Simulation summary

BeGa2SnAs4 in I-42m by Kwant, on bands from HSE06 with spin-orbit coupling → tunnel diode peak current density J_P 1.2 log₁₀ of A/cm², zero-bias tunneling resistance -3.1 log₁₀ of Ω cm², tunneling current density at 0.3 V reverse bias 3.8 log₁₀ of A/cm²
Ag2SiO3 (silver metasilicate) in P2_12_12_1 by Kwant, on bands from HSE06 with spin-orbit coupling → tunnel diode peak current density J_P -4.2 log₁₀ of A/cm², zero-bias tunneling resistance 2.3 log₁₀ of Ω cm², tunneling current density at 0.3 V reverse bias -0.8 log₁₀ of A/cm²